According to r2SCAN meta-GGA, chlorine substituting for oxygen (Cl_O) in strontium aluminum oxide (Sr3AlO) (space group Pm-3m) (site fraction 1/8) has a lattice constant a of 5.240 Å, a mean distance from the doped site to its 6 nearest neighbours of 2.847 Å and a change in volume per atom of 3.769 %.
According to r2SCAN meta-GGA, osmium substituting for iridium (Os_Ir) (site 2 of 2) in magnesium iridium oxide (Mg3IrO6) (space group R-3) (site fraction 1/4) (remark: not the ground state) has a lattice constant a of 8.579 Å, a lattice constant c of 10.20 Å, a mean distance from the doped site to its 6 nearest neighbours of 1.891 Å and a change in volume per atom of -0.013 %.
According to r2SCAN meta-GGA, titanium tin antimonide (Ti6SnSb2) (space group P-62m) has a lattice constant a of 7.202 Å, a lattice constant c of 3.807 Å, a density of 6.307 g/cm³, a mean distance to the nearest neighbour of 2.749 Å and a shortest distance between two atoms of 2.652 Å.
At the r2SCAN meta-GGA level, Sn3Ge7Si2 (space group Cm) shows a lattice constant a of 13.76 Å, a lattice constant b of 4.138 Å and a lattice constant c of 11.73 Å.
At the DFT (PBEsol) level, cobalt substituting for nickel (Co_Ni) (site 3 of 4) in intermetallic MnFe4PdNi4 (space group P4mm) (25% Co doping) shows a lattice constant a of 2.576 Å, a lattice constant c of 17.30 Å, a mean distance from the doped site to its 12 nearest neighbours of 2.487 Å and a change in volume per atom of 0.483 %.
At the r2SCAN meta-GGA level, magnesium cadmium zinc telluride (MgCdZn2Te4) (space group Pm) shows a lattice constant a of 7.367 Å, a lattice constant b of 4.452 Å, a lattice constant c of 7.683 Å and a β of the conventional cell of 90.02 °.
At the rev-vdW-DF2 level, strontium substituting for indium (Sr_In) in beta-indium monoselenide (site fraction 1/16) shows a lattice constant a of 4.094 Å, a lattice constant c of 16.98 Å, a mean distance from the doped site to its 4 nearest neighbours of 3.001 Å and a change in volume per atom of 1.989 %.
At the r2SCAN meta-GGA level, chlorine substituting for sulfur (Cl_S) (4-fold site) in trivanadium tetrasulfide (space group P63/m) (site fraction 1/16) shows a lattice constant a of 9.149 Å, a lattice constant c of 3.222 Å, a mean distance from the doped site to its 4 nearest neighbours of 2.496 Å and a change in volume per atom of 0.598 %.